PET-OMat-S (machine-learned potential) predicts that the (11-20) ordered Ga0.5Al0.5P surface (P3m1) (7.8 Å film) has a surface energy γ of 0.73 J/m².

PET-OMAD-S (machine-learned potential) predicts that the (001) ordered Zr0.2Ti0.8N surface (I4/m) (4.3 Å film) has a surface energy γ of 1.35 J/m².

PET-MAD-S 1.6 (machine-learned potential) gives the (001) rock-salt lead monoselenide surface (Fm-3m) (12.2 Å film) a surface energy γ of 0.19 J/m².

r2SCAN predicts that the (111) facet of Cu (copper) (12.3 Å film) (remark: doubtful: it includes the strain energy of another functional's geometry) has a surface energy γ of 1.49 J/m². When Cu (Fm-3m) is measured, the mean surface energy is 1.78 J/m².

rVV10 predicts that the (11-20) wurtzite copper monochloride surface (P6_3mc) (7.5 Å film) (remark: doubtful: it includes the strain energy of another functional's geometry) has a surface energy γ of 0.28 J/m².

PBE predicts that the (11-20) AlB2-type lutetium disilicide surface (6.1 Å film) has a surface energy γ of 0.64 J/m².

PET-OMat-S (machine-learned potential) gives the (110) surface of RuNiSi2 (P4/mmm) (6.2 Å film) a surface energy γ of 0.95 J/m².

PBE gives the (110) chalcopyrite CGSe surface (5.9 Å film) (remark: doubtful: it includes the strain energy of another functional's geometry) a surface energy γ of 0.29 J/m².